We ran WC on a free-standing 2D crystal of Bi3 Sc1 Se3 Te3 and found that its calculated band-gap energy is 0.71 eV.
When cadmium mercury zinc telluride (Cd3HgZnTe5) [Cm] is calculated with MACE-MPA-0 (machine-learned potential), the lowest optical phonon frequency at Γ (imaginary shown as negative) is 24.92 cm^-1.